When BP (F$\bar{4}$3m) (stretched along [110], otherwise unconstrained) is calculated with r2SCAN (remark: past the first instability in r2SCAN), the strain energy (at 22.5% tensile strain) is 452.3 meV/atom, the strain energy (at 25% tensile strain) is 527.0 meV/atom, the strain energy (at 27.5% tensile strain) is 601.5 meV/atom, the strain energy (at 30% tensile strain) is 675.1 meV/atom and the strain energy (at 32.5% tensile strain) is 747.3 meV/atom.
When BAs (F$\bar{4}$3m) (under equibiaxial tensile strain in the (111) plane, relaxed along the normal) is calculated with r2SCAN, the strain energy (at 12% biaxial strain) is 339.1 meV/atom, the strain energy (at 14% biaxial strain) is 437.5 meV/atom, the strain energy (at 16% biaxial strain) is 541.6 meV/atom, the strain energy (at 18% biaxial strain) is 649.4 meV/atom, the strain energy (at 20% biaxial strain) is 759.4 meV/atom and the strain energy (at 22% biaxial strain) is 870.2 meV/atom.
When an ordered alloy with nickel at a site fraction x = 1/16 on the molybdenum sublattice of Mo (Im$\bar{3}$m) (neutral Mo$_{15}$Ni supercell, space group Pm-3m, uniaxial tension along [100], transverse stresses relaxed) is calculated with r2SCAN, the strain energy (at 12.5% tensile strain) is 187.4 meV/atom, the strain energy (at 13.8% tensile strain) is 215.3 meV/atom and the strain energy (at 15% tensile strain) is 241.7 meV/atom.
When an ordered alloy with Ga on 1 of 16 Ge sites in Ge (Fd-3m) (neutral Ge15Ga cell of symmetry R3m, in tension along [111], other stresses relaxed) is calculated with r2SCAN, the strain energy (at 15% tensile strain) is 172.1 meV/atom, the strain energy (at 17.5% tensile strain) is 222.5 meV/atom, the strain energy (at 18.6% tensile strain) is 246.2 meV/atom, the strain energy (at 20% tensile strain) is 274.0 meV/atom and the strain energy (at 22.5% tensile strain) is 323.8 meV/atom.
When TaN (P$\bar{6}$2m) (ε phase, uniaxial tension along [0001], other stresses relaxed) is calculated with r2SCAN (remark: past the first instability in r2SCAN), the strain energy (at 20% tensile strain) is 557.5 meV/atom, the strain energy (at 22.5% tensile strain) is 671.4 meV/atom, the strain energy (at 25% tensile strain) is 790.6 meV/atom, the strain energy (at 27.5% tensile strain) is 914.1 meV/atom, the strain energy (at 30% tensile strain) is 1041.0 meV/atom and the strain energy (at 32.5% tensile strain) is 1169.9 meV/atom.
We ran r2SCAN on IrO$_2$ (P4$_2$/mnm) (rutile structure, shear on the (110) plane in the [001] direction, remaining stresses relaxed to zero) and found that its strain energy (at 1.4% shear strain) is 0.8 meV/atom, its strain energy (at 3.5% shear strain) is 4.8 meV/atom, its strain energy (at 7% shear strain) is 19.0 meV/atom, its strain energy (at 10.5% shear strain) is 42.5 meV/atom, its strain energy (at 14% shear strain) is 75.1 meV/atom and its strain energy (at 17.5% shear strain) is 116.4 meV/atom.
When NbN (Fm$\bar{3}$m) (pure shear stress on the (111) plane in the [$\bar{1}$$\bar{1}$2] direction) is calculated with r2SCAN (remark: in r2SCAN the structure is unstable, or nearly so, even before it's strained), the strain energy (at 35% shear strain) is 400.9 meV/atom.
We ran r2SCAN on ZrN (Fm$\bar{3}$m) (stretched along [111], otherwise unconstrained) and found that its strain energy (at 15% tensile strain) is 260.5 meV/atom and its strain energy (at 17.5% tensile strain) is 350.4 meV/atom.
When RuO$_2$ (P4$_2$/mnm) (rutile-type structure, uniaxial tension along [100], other stresses relaxed) is calculated with r2SCAN (remark: run without spin, though a magnetic state lies lower at the highest stress; past the first instability in r2SCAN), the strain energy (at 17.5% tensile strain) is 144.8 meV/atom, the strain energy (at 20% tensile strain) is 193.6 meV/atom, the strain energy (at 22.5% tensile strain) is 248.3 meV/atom, the strain energy (at 25% tensile strain) is 307.3 meV/atom, the strain energy (at 27.5% tensile strain) is 368.6 meV/atom and the strain energy (at 30% tensile strain) is 430.1 meV/atom.
When InAs (F$\bar{4}$3m) (under equibiaxial tensile strain in the (100) plane, relaxed along the normal) is calculated with r2SCAN, the strain energy (at 0.8% biaxial strain) is 0.9 meV/atom, the strain energy (at 2% biaxial strain) is 5.3 meV/atom, the strain energy (at 4% biaxial strain) is 20.4 meV/atom, the strain energy (at 6% biaxial strain) is 43.8 meV/atom, the strain energy (at 8% biaxial strain) is 74.2 meV/atom and the strain energy (at 10% biaxial strain) is 110.8 meV/atom.
We ran r2SCAN on TiN (Fm$\bar{3}$m) (pure shear stress on the (111) plane in the [1$\bar{1}$0] direction) (remark: past the first instability in r2SCAN) and found that its strain energy (at 21% shear strain) is 243.0 meV/atom, its strain energy (at 24.5% shear strain) is 311.2 meV/atom and its strain energy (at 28% shear strain) is 378.5 meV/atom.
We ran r2SCAN on Cu (Fm$\bar{3}$m) (pure shear stress on the (110) plane in the [001] direction) (remark: past the first instability in r2SCAN) and found that its strain energy (at 17.5% shear strain) is 91.7 meV/atom.
We ran r2SCAN on an ordered alloy with tellurium at a site fraction x = 1/16 on the silicon sublattice of Si (Fd$\bar{3}$m) (charge-neutral Si$_{15}$Te cell with R3m symmetry, sheared on the (111) plane in the [11$\bar{2}$] direction, remaining stresses relaxed to zero) (remark: the structure may change to another form before the highest stress; the cell distorts with no load, and only one orientation of that was followed; a metastable form, as the cell has a lower one with no load) and found that its strain energy (at 10.5% shear strain) is 22.2 meV/atom, its strain energy (at 14% shear strain) is 35.6 meV/atom, its strain energy (at 17.5% shear strain) is 52.0 meV/atom, its strain energy (at 21% shear strain) is 71.3 meV/atom, its strain energy (at 24.5% shear strain) is 94.2 meV/atom and its strain energy (at 28% shear strain) is 120.8 meV/atom.
When Ru (P6$_3$/mmc) (pure shear stress on the (11$\bar{2}$2) plane in the [$\bar{1}$$\bar{1}$23] direction) is calculated with r2SCAN (remark: past the first instability in r2SCAN), the strain energy (at 10.5% shear strain) is 99.7 meV/atom, the strain energy (at 12.2% shear strain) is 133.0 meV/atom, the strain energy (at 14% shear strain) is 168.8 meV/atom, the strain energy (at 15.1% shear strain) is 193.3 meV/atom, the strain energy (at 16.3% shear strain) is 218.7 meV/atom and the strain energy (at 17.5% shear strain) is 243.7 meV/atom.
When an ordered alloy with Te on 1 of 8 N sites in AlN (P63mc) (wurtzite structure, neutral Al8N7Te cell of symmetry P3m1, in tension along [0001], other stresses relaxed) is calculated with r2SCAN (remark: the structure may change to another form before the highest stress), the strain energy (at 9.4% tensile strain) is 92.0 meV/atom, the strain energy (at 10% tensile strain) is 62.4 meV/atom, the strain energy (at 12.5% tensile strain) is 92.8 meV/atom, the strain energy (at 15% tensile strain) is 130.3 meV/atom, the strain energy (at 17.5% tensile strain) is 173.0 meV/atom and the strain energy (at 19% tensile strain) is 199.9 meV/atom.
When TaAl$_3$ (I4/mmm) (D0_22, uniaxial-strain loading perpendicular to (110), no lateral relaxation) is calculated with r2SCAN, the strain energy (at 18% tensile strain) is 316.2 meV/atom, the strain energy (at 21% tensile strain) is 396.5 meV/atom, the strain energy (at 24% tensile strain) is 476.7 meV/atom and the strain energy (at 27% tensile strain) is 555.1 meV/atom.
When LiF (Fm$\bar{3}$m) (pure shear stress on the (111) plane in the [11$\bar{2}$] direction) is calculated with r2SCAN (remark: past the first instability in r2SCAN), the strain energy (at 42% shear strain) is 176.8 meV/atom, the strain energy (at 45.5% shear strain) is 198.1 meV/atom and the strain energy (at 49% shear strain) is 219.1 meV/atom.
When VSi2 (P6222) (C40 structure, in shear on (0001) along [01-10], other stresses relaxed) is calculated with r2SCAN, the strain energy (at 1.4% shear strain) is 1.1 meV/atom, the strain energy (at 3.5% shear strain) is 7.0 meV/atom, the strain energy (at 7% shear strain) is 27.7 meV/atom, the strain energy (at 10.5% shear strain) is 61.9 meV/atom, the strain energy (at 14% shear strain) is 108.6 meV/atom and the strain energy (at 17.5% shear strain) is 166.1 meV/atom.
We ran r2SCAN on HfO$_2$ (Pca2$_1$) (polar orthorhombic cell, lattice parameters b < c < a, [001] uniaxial tension, remaining stresses fully relaxed) and found that its strain energy (at 9.4% tensile strain) is 98.6 meV/atom, its strain energy (at 9.7% tensile strain) is 104.0 meV/atom and its strain energy (at 10% tensile strain) is 109.2 meV/atom.
We ran r2SCAN on ZnS (F$\bar{4}$3m) (stretched along [110], otherwise unconstrained) and found that its strain energy (at 1% tensile strain) is 0.7 meV/atom, its strain energy (at 2.5% tensile strain) is 3.8 meV/atom, its strain energy (at 5% tensile strain) is 14.2 meV/atom, its strain energy (at 7.5% tensile strain) is 30.2 meV/atom, its strain energy (at 10% tensile strain) is 50.9 meV/atom and its strain energy (at 12.5% tensile strain) is 75.3 meV/atom.
We ran r2SCAN on CaO (Fm$\bar{3}$m) (stretched along [100], otherwise unconstrained) (remark: past the first instability in r2SCAN) and found that its strain energy (at 10% tensile strain) is 58.5 meV/atom, its strain energy (at 12.5% tensile strain) is 83.0 meV/atom, its strain energy (at 15% tensile strain) is 108.8 meV/atom, its strain energy (at 17.5% tensile strain) is 135.2 meV/atom, its strain energy (at 20% tensile strain) is 161.6 meV/atom and its strain energy (at 22.5% tensile strain) is 187.5 meV/atom.
When La$_2$O$_3$ (P$\bar{3}$m1) (A-type structure, [2$\bar{1}$$\bar{1}$0] uniaxial tension, remaining stress components relaxed to zero) is calculated with r2SCAN, the strain energy (at 1% tensile strain) is 0.4 meV/atom, the strain energy (at 2.5% tensile strain) is 2.7 meV/atom and the strain energy (at 5% tensile strain) is 10.6 meV/atom.
We ran r2SCAN on Pt (Fm$\bar{3}$m) (stretched along [100], otherwise unconstrained) (remark: a lower, probably false magnetic state was set aside; past the first instability in r2SCAN) and found that its strain energy (at 37.5% tensile strain) is 650.5 meV/atom and its strain energy (at 40% tensile strain) is 707.4 meV/atom.
We ran r2SCAN on an ordered alloy with platinum at a site fraction x = 1/16 on the tungsten sublattice of W (Im$\bar{3}$m) (neutral W$_{15}$Pt supercell, space group Pm-3m, uniaxial tension along [100], transverse stresses relaxed) and found that its strain energy (at 15% tensile strain) is 232.1 meV/atom, its strain energy (at 16.2% tensile strain) is 258.0 meV/atom and its strain energy (at 17.5% tensile strain) is 282.8 meV/atom.